Calculations on Pm-3n W(100) on Pbcn CaNb2O6(010) with r2SCAN+rVV10 yield a shortest nearest-neighbor distance across the interface of 1.95 Å and an interface dipole potential step ΔV of 0.92 eV.
With r2SCAN with HSE06 band edges, we obtain for the Zr$_3$Si$_2$/Si (111) metal-semiconductor junction, with C segregated at the interface (remark: this method failed its lab check) a Schottky barrier height for electrons of 0.41 eV and a Schottky barrier height for holes of 0.71 eV.
Calculations on the PdCoO$_2$/ZnO (000-1) metal-semiconductor junction with r2SCAN with HSE06 band edges (remark: this method failed its lab check) yield a Schottky barrier height for electrons of 1.79 eV and a Schottky barrier height for holes of 0.71 eV.
Calculations on a GaAs$_{0.9375}$Sb$_{0.0625}$/In$_{0.375}$Al$_{0.25}$Ga$_{0.375}$As heterostructure grown on In$_{0.125}$Al$_{0.875}$As(001) with HSE06+SOC yield a band offset CBM(In$_{0.375}$Al$_{0.25}$Ga$_{0.375}$As) − CBM(GaAs$_{0.9375}$Sb$_{0.0625}$) of 0.014 eV, a band offset VBM(GaAs$_{0.9375}$Sb$_{0.0625}$) − VBM(In$_{0.375}$Al$_{0.25}$Ga$_{0.375}$As) of 0.140 eV, a calculated band gap of GaAs$_{0.9375}$Sb$_{0.0625}$ of 1.021 eV and a calculated band gap of In$_{0.375}$Al$_{0.25}$Ga$_{0.375}$As of 1.175 eV.
Calculations on the Y$_2$C/AlN (0001) metal-semiconductor junction with DFT-r2SCAN yield an interface energy of 0.97 J m⁻².
Calculations on a cubic Pt (111)/orthorhombic WTe$_2$ (001) stack with r2SCAN+rVV10 yield a work of interfacial separation of 1.51 J m⁻², a shortest nearest-neighbor distance across the interface of 2.47 Å and a contact potential V$_c$ of 1.14 eV.
Calculations on bismuth replacing germanium at the interface between NiGe(001) and Ge(001) (1.03×10¹⁴/cm²) with DFT-r2SCAN (remark: the contact is strongly strained; the reference site may not be converged; an idealized interface; this method failed its lab check) yield an impurity energy at the interface relative to the Ge interior of -1.44 eV, a ΔE$_{seg}$ (NiGe bulk → interface) of -1.37 eV and a partition energy in NiGe relative to Ge of -0.07 eV.
Calculations on Pnma HfSi(110) on I4/mmm Ba2ZrO4(001) with r2SCAN+rVV10 yield a shortest nearest-neighbor distance across the interface of 1.97 Å and an interface dipole potential step ΔV of 2.79 eV.
Calculations on a film of cubic BeTe (100) on tetragonal ZnSnP$_2$ (100), fit 2 with r2SCAN+rVV10 (remark: not checked against measurements) yield a band offset VBM(BeTe) − VBM(ZnSnP$_2$) of -0.26 eV and a band offset CBM(BeTe) − CBM(ZnSnP$_2$) of 0.48 eV.
With r2SCAN+rVV10 with HSE06 band edges, we obtain for hexagonal Ti$_2$InN (0001) deposited on cubic BAs (110) (remark: this method failed a lab check: a barrier's change between two metals on one substrate) a Schottky barrier height for electrons of 1.12 eV and a Schottky barrier height for holes of 0.64 eV.
Calculations on an In$_{0.1875}$Al$_{0.125}$Ga$_{0.6875}$P/In$_{0.3125}$Ga$_{0.6875}$As$_{0.6875}$P$_{0.3125}$ heterostructure grown on GaAs(001) with HSE06+SOC yield a band offset CBM(In$_{0.3125}$Ga$_{0.6875}$As$_{0.6875}$P$_{0.3125}$) − CBM(In$_{0.1875}$Al$_{0.125}$Ga$_{0.6875}$P) of -0.255 eV, a band offset VBM(In$_{0.1875}$Al$_{0.125}$Ga$_{0.6875}$P) − VBM(In$_{0.3125}$Ga$_{0.6875}$As$_{0.6875}$P$_{0.3125}$) of -0.390 eV, a calculated band gap of In$_{0.1875}$Al$_{0.125}$Ga$_{0.6875}$P of 1.889 eV and a calculated band gap of In$_{0.3125}$Ga$_{0.6875}$As$_{0.6875}$P$_{0.3125}$ of 1.244 eV.
Calculations on NiAl(110) on PbF2(111) (fluorite structure) with r2SCAN+rVV10 yield an equilibrium interfacial distance d$_0$ of 2.03 Å.
Calculations on AlGaAs$_2$ covered by amorphous La$_{0.6}$Sc$_{0.4}$O$_{1.5}$ with r2SCAN with hybrid band edges (remark: a learned potential made the glass; this method failed its lab check) yield a conduction band discontinuity (barrier for electrons) of 1.261 eV and a valence band discontinuity (barrier for holes) of 2.376 eV.
With r2SCAN+rVV10, we obtain for P42/mnm MoO2(100) on P42/mnm FeF2(101) a shortest nearest-neighbor distance across the interface of 1.88 Å and an interface dipole potential step ΔV of 1.93 eV.
With r2SCAN+rVV10, we obtain for a tetragonal MoO$_2$ (101)/monoclinic GdTaO$_4$ (001) stack a shortest nearest-neighbor distance across the interface of 2.10 Å and an interface dipole potential step ΔV of -0.26 eV.
With DFT-HSE06, we obtain for F-43m AlAs(110) on I-42d ZnSnAs2(110) (remark: not checked against measurements) a band offset VBM(AlAs) − VBM(ZnSnAs$_2$) of -0.70 eV and a band offset CBM(AlAs) − CBM(ZnSnAs$_2$) of 0.62 eV.
Calculations on La (111)/rock salt-type SrO (110) with r2SCAN+rVV10 (remark: this method failed its lab check) yield a work of separation (WoS) of 1.54 J m⁻², a work of adhesion W$_{ad}$ (at most 2γ_metal) of 1.54 J m⁻² and a Young contact angle θ$_Y$ of 36 deg.
Calculations on the 2D heterostructure SnS/MoTeSe with r2SCAN+rVV10 with HSE06 band edges (remark: this method failed a lab check: barrier for holes) yield a band offset VBM(MoTeSe) − VBM(SnS) of -0.537 eV.
With DFT-r2SCAN, we obtain for the TiIr/GaN (000-1) metal-semiconductor junction an interface energy of 0.09 J m⁻².
Calculations on I-42d AgAlSe2(101) on P-4m2 InGaAs2(100) [zincblende (110)] with r2SCAN+rVV10 yield a work of interfacial separation of 0.54 J m⁻², a shortest nearest-neighbor distance across the interface of 2.52 Å and an interface dipole potential step ΔV of 0.29 eV.
With DFT-r2SCAN, we obtain for the Mg/ZnTe (110) metal-semiconductor junction an interface energy of -0.41 J m⁻².
With r2SCAN+rVV10, we obtain for a cubic LaTe (100)/cubic YNiBi (100) stack (remark: this method failed a lab check: work of separation) a work of interfacial separation of 1.78 J m⁻².
With HSE06+SOC, we obtain for a Hg$_{0.1875}$Mg$_{0.8125}$S/Hg$_{0.0625}$Zn$_{0.9375}$Se heterostructure grown on GaAs(001) a band offset CBM(Hg$_{0.0625}$Zn$_{0.9375}$Se) − CBM(Hg$_{0.1875}$Mg$_{0.8125}$S) of 0.025 eV, a band offset VBM(Hg$_{0.1875}$Mg$_{0.8125}$S) − VBM(Hg$_{0.0625}$Zn$_{0.9375}$Se) of -1.147 eV, a calculated band gap of Hg$_{0.1875}$Mg$_{0.8125}$S of 3.195 eV and a calculated band gap of Hg$_{0.0625}$Zn$_{0.9375}$Se of 2.073 eV.
Calculations on a trigonal GeO$_2$ (10-10)/hexagonal WN (0001) stack with r2SCAN+rVV10 (remark: this method missed its lab check) yield a static ε$_{zz}$ of the film (z along the normal) of 6.43.